Computed values

According to HSE, dicalcium hexaborate (No. 14) has a calculated least direct gap of 7.56 eV and a calculated band gap with spin-orbit coupling of 7.52 eV.
According to HSE, Pd2AuBr6 (No. 12) has a calculated least direct gap of 1.15 eV and a calculated band gap with spin-orbit coupling of 1.02 eV.
At the r²SCAN+rVV10 level, C11H16Cl3N5Pd (No. 2) shows a calculated least direct gap of 2.58 eV.
According to HSE, C8H7NO3S (No. 11) has a calculated least direct gap of 4.62 eV and a calculated band gap with spin-orbit coupling of 4.58 eV.
According to HSE, Rb3(B12H12)At (No. 166) has a calculated least direct gap of 5.25 eV, a calculated band gap with spin-orbit coupling of 4.51 eV and a calculated least direct gap with spin-orbit coupling of 4.51 eV.
At the HSE level, Cs2CoPt2Se4 (No. 69) shows a calculated least direct gap of 1.98 eV and a calculated band gap with spin-orbit coupling of 1.87 eV.
At the HSE level, Ca2MnF6 (No. 136) shows a calculated least direct gap of 5.59 eV.
At the HSE level, As2OS2 (No. 2) shows a calculated least direct gap of 2.13 eV and a calculated band gap with spin-orbit coupling of 2.12 eV.
According to HSE, Cs3BeF5 (I4/mcm) has a calculated least direct gap of 8.04 eV and a calculated band gap with spin-orbit coupling of 8.02 eV.
At the r²SCAN+U level, Co3(P2O7)2 (No. 2) shows a calculated least direct gap of 0.91 eV.
According to HSE, CaCo(CO3)2 (R-3) has a calculated least direct gap of 4.76 eV.
According to HSE, Ni3Mn2Ti(PO4)6 (No. 1) has a calculated least direct gap of 1.34 eV.
According to HSE, RbCaErBr6 (No. 163) (remark: 4f levels left out) has a calculated least direct gap of 6.01 eV.
At the GW (G₀W₀@r²SCAN) level, Ca6ZrS8 (Fm-3m) shows a calculated least direct gap of 3.87 eV, a quasiparticle weight at valence top of 0.77, a quasiparticle weight at conduction bottom of 0.78, a calculated band gap with spin-orbit coupling of 3.80 eV and a calculated least direct gap with spin-orbit coupling of 3.82 eV.
At the HSE level, Sr2MnNbO6 (No. 139) shows a calculated least direct gap of 2.74 eV.
At the HSE level, Ce3O4Br (No. 63) shows a calculated least direct gap of 2.85 eV.